First-principles data

## Pd3AuSb8 (R-3), (0001) surface, 3.8 Å film
DFT (LDA) results
density of states within about 0.2 eV of the Fermi level: 0.413 states/eV per atom

## AlGe<sub>2</sub>V<sub>8</sub>(100) (C2/m), 10.8 Å film
DFT-HSE06 results
density of states within about 0.2 eV of the Fermi level: 0.411 states/eV per atom

## Hf2ZnC (R-3m)
DFT (LDA) results
density of states within about 0.2 eV of the Fermi level: 0.424 states/eV per atom
mean Fermi velocity: 4.213 10⁵ m/s

## D03 Ta<sub>3</sub>W
DFT-r2SCAN results
density of states within about 0.2 eV of the Fermi level: 1.001 states/eV per atom
mean Fermi velocity: 6.381 10⁵ m/s

## C<sub>4</sub>Mo<sub>2</sub>TiZr (C2/m)
BEEF-vdW results
density of states within about 0.2 eV of the Fermi level: 0.339 states/eV per atom

## CHfNbSn, thin film exposing the (10-10) face, about 8 Å thick, with Al for the outermost Sn
HISS results
density of states within about 0.2 eV of the Fermi level: 0.554 states/eV per atom

## PdSe(11-20) (R3m), 21.2 Å film
DFT-r2SCAN results
density of states within about 0.2 eV of the Fermi level: 0.394 states/eV per atom

## BiHfZr(110) (I4mm), 7.9 Å film
TM results
density of states within about 0.2 eV of the Fermi level: 1.209 states/eV per atom